{"formula": "RbBa2RuO5", "sg": "Immm", "xc": "r2SCAN shifted to the HSE06 gap", "refractive index at long wavelengths": 2.21, "electronic permittivity": 4.89, "refractive index at 589 nm": 2.38, "birefringence at long wavelengths": 0.174, "birefringence at 589 nm": 0.329, "onset of direct absorption at 1 per μm [eV]": 2.74}
{"formula": "BaCd2CoF8", "sg": "P2/m", "xc": "r2SCAN+U shifted to the HSE06 gap", "refractive index at long wavelengths": 1.56, "electronic permittivity": 2.43, "refractive index at 589 nm": 1.57, "birefringence at long wavelengths": 0.031, "birefringence at 589 nm": 0.032, "Abbe number": 58}
{"formula": "rhombohedral lithium strontium technetium oxide LiSr₃TcO₆", "sg": "R3̄c", "xc": "r2SCAN shifted to the HSE06 gap", "refractive index at long wavelengths": 2.26, "electronic permittivity": 5.09, "birefringence at long wavelengths": 0.405, "birefringence at 589 nm": 1.996, "onset of direct absorption at 1 per μm [eV]": 1.68, "calculated onset above band gap [eV]": 0.06}
{"formula": "rhombohedral indium tin selenide In₄SnSe₈", "sg": "R3m", "xc": "r2SCAN+rVV10 shifted to the HSE06 gap", "refractive index at long wavelengths": 2.94, "electronic permittivity": 8.62, "refractive index at 589 nm": 3.12, "birefringence at long wavelengths": 0.027, "birefringence at 589 nm": 0.060, "onset of direct absorption at 1 per μm [eV]": 0.84}
{"formula": "triclinic C₁₆H₁₂N₄O₂S", "sg": "P1̄", "xc": "r2SCAN+rVV10 shifted to the HSE06 gap", "refractive index at long wavelengths": 2.56, "electronic permittivity": 6.56, "birefringence at long wavelengths": 2.025, "birefringence at 589 nm": 2.179, "onset of direct absorption at 1 per μm [eV]": 1.25, "calculated onset above band gap [eV]": 0.00}
{"formula": "CsNaMoS4", "sg": "P21/m", "xc": "r2SCAN+rVV10 shifted to the HSE06 gap", "refractive index at long wavelengths": 2.36, "electronic permittivity": 5.55, "refractive index at 589 nm": 2.69, "birefringence at long wavelengths": 0.037, "birefringence at 589 nm": 0.128, "onset of direct absorption at 1 per μm [eV]": 2.50}
{"formula": "CsBaNbSe4", "sg": "P21/m", "xc": "r2SCAN+rVV10 shifted to the HSE06 gap", "refractive index at long wavelengths": 2.34, "electronic permittivity": 5.47, "refractive index at 589 nm": 2.56, "birefringence at long wavelengths": 0.105, "birefringence at 589 nm": 0.156, "onset of direct absorption at 1 per μm [eV]": 2.71}
{"formula": "orthorhombic thallium copper niobium sulfide Tl₂CuNbS₄", "sg": "Fddd", "xc": "r2SCAN+rVV10 shifted to the HSE06 gap", "refractive index at long wavelengths": 2.65, "electronic permittivity": 7.02, "refractive index at 589 nm": 2.90, "birefringence at long wavelengths": 0.176, "birefringence at 589 nm": 0.231, "onset of direct absorption at 1 per μm [eV]": 2.92}
{"formula": "monoclinic C₈H₁₆N₂NiS₂", "sg": "C2/c", "xc": "r2SCAN+rVV10 shifted to the HSE06 gap", "refractive index at long wavelengths": 1.80, "electronic permittivity": 3.23, "refractive index at 589 nm": 1.83, "birefringence at long wavelengths": 0.128, "birefringence at 589 nm": 0.143, "Abbe number": 34}
{"formula": "triclinic dinitrogen tetraoxide", "sg": "P1̄", "xc": "r2SCAN+rVV10 shifted to the HSE06 gap", "refractive index at long wavelengths": 1.78, "electronic permittivity": 3.17, "refractive index at 589 nm": 1.83, "birefringence at long wavelengths": 0.695, "birefringence at 589 nm": 0.741, "Abbe number": 22}
{"formula": "monoclinic barium calcium tin selenide Ba₂CaSnSe₄", "sg": "P2/m", "xc": "r2SCAN+rVV10 shifted to the HSE06 gap", "refractive index at long wavelengths": 2.59, "electronic permittivity": 6.70, "refractive index at 589 nm": 2.86, "birefringence at long wavelengths": 0.051, "birefringence at 589 nm": 0.069, "onset of direct absorption at 1 per μm [eV]": 2.52}
{"formula": "orthorhombic silver plutonium fluoride Ag₂PuF₆", "sg": "Immm", "xc": "r2SCAN shifted to the HSE06 gap", "refractive index at long wavelengths": 1.71, "electronic permittivity": 2.92, "refractive index at 589 nm": 1.76, "birefringence at long wavelengths": 0.068, "birefringence at 589 nm": 0.090, "onset of direct absorption at 1 per μm [eV]": 2.77}
{"formula": "Y2ZrSe5", "sg": "Cmcm", "xc": "r2SCAN+rVV10 shifted to the HSE06 gap", "refractive index at long wavelengths": 2.63, "electronic permittivity": 6.90, "refractive index at 589 nm": 3.07, "birefringence at long wavelengths": 0.151, "birefringence at 589 nm": 0.340, "onset of direct absorption at 1 per μm [eV]": 2.15}
{"formula": "wurtzite-derived Mg₂N₃Sb", "xc": "r2SCAN shifted to the HSE06 gap", "refractive index at long wavelengths": 2.19, "electronic permittivity": 4.81, "refractive index at 589 nm": 2.30, "birefringence at long wavelengths": 0.047, "birefringence at 589 nm": 0.075, "onset of direct absorption at 1 per μm [eV]": 2.75}
{"formula": "ErBi2O4I", "sg": "P4/mmm", "xc": "r2SCAN shifted to the HSE06 gap", "refractive index at long wavelengths": 2.41, "electronic permittivity": 5.81, "refractive index at 589 nm": 2.55, "birefringence at long wavelengths": 0.075, "birefringence at 589 nm": 0.094, "onset of direct absorption at 1 per μm [eV]": 2.75}
{"formula": "trigonal rubidium magnesium chromium chloride RbMgCrCl₆", "sg": "P312", "xc": "r2SCAN+U+rVV10 shifted to the HSE06 gap", "refractive index at long wavelengths": 1.70, "electronic permittivity": 2.88, "refractive index at 589 nm": 1.73, "birefringence at long wavelengths": 0.015, "birefringence at 589 nm": 0.019, "Abbe number": 29}
{"formula": "rhombohedral I₆Li₂RbSb", "sg": "R3̄", "xc": "r2SCAN shifted to the HSE06 gap with spin–orbit coupling", "refractive index at long wavelengths": 2.16, "electronic permittivity": 4.68, "refractive index at 589 nm": 2.37, "birefringence at long wavelengths": 0.081, "birefringence at 589 nm": 0.127, "Abbe number": 5.9}
{"formula": "rhombohedral Bi₃Mg₂O₁₄Sb₃", "sg": "R3̄m", "xc": "r2SCAN shifted to the HSE06 gap", "refractive index at long wavelengths": 2.14, "electronic permittivity": 4.57, "refractive index at 589 nm": 2.20, "birefringence at long wavelengths": 0.003, "birefringence at 589 nm": 0.005, "Abbe number": 26}
{"formula": "tetragonal AcAsHLi", "sg": "P4/nmm", "xc": "r2SCAN shifted to the HSE06 gap", "refractive index at long wavelengths": 3.09, "electronic permittivity": 9.54, "refractive index at 589 nm": 4.03, "birefringence at long wavelengths": 0.031, "birefringence at 589 nm": 0.883, "onset of direct absorption at 1 per μm [eV]": 1.32}
{"formula": "trigonal bismuth scandium vanadium oxide BiScV₂O₈", "sg": "P3̄m1", "xc": "r2SCAN shifted to the HSE06 gap with spin–orbit coupling", "refractive index at long wavelengths": 2.13, "electronic permittivity": 4.52, "refractive index at 589 nm": 2.21, "birefringence at long wavelengths": 0.109, "birefringence at 589 nm": 0.097, "Abbe number": 18}
{"formula": "orthorhombic divanadium trioxide", "sg": "Pbca", "xc": "r2SCAN+U shifted to the HSE06 gap", "refractive index at long wavelengths": 2.50, "electronic permittivity": 6.25, "refractive index at 589 nm": 2.94, "birefringence at long wavelengths": 0.129, "birefringence at 589 nm": 0.355, "onset of direct absorption at 1 per μm [eV]": 2.20}
{"formula": "monoclinic silver indium iodide AgInI₂", "sg": "C2/m", "xc": "r2SCAN+rVV10 shifted to the HSE06 gap", "refractive index at long wavelengths": 2.46, "electronic permittivity": 6.03, "refractive index at 589 nm": 2.71, "birefringence at long wavelengths": 0.121, "birefringence at 589 nm": 0.238, "onset of direct absorption at 1 per μm [eV]": 2.38}
{"formula": "GaPSe4", "sg": "C2/c", "xc": "r2SCAN+rVV10 shifted to the HSE06 gap", "refractive index at long wavelengths": 2.43, "electronic permittivity": 5.90, "refractive index at 589 nm": 2.61, "birefringence at long wavelengths": 0.306, "birefringence at 589 nm": 0.333, "onset of direct absorption at 1 per μm [eV]": 2.56}
{"formula": "tetragonal barium yttrium iron oxide Ba₂YFe₃O₈", "sg": "P4/mmm", "xc": "r2SCAN+U shifted to the HSE06 gap", "refractive index at long wavelengths": 2.16, "electronic permittivity": 4.65, "refractive index at 589 nm": 2.24, "birefringence at long wavelengths": 0.003, "birefringence at 589 nm": 0.004, "onset of direct absorption at 1 per μm [eV]": 3.35}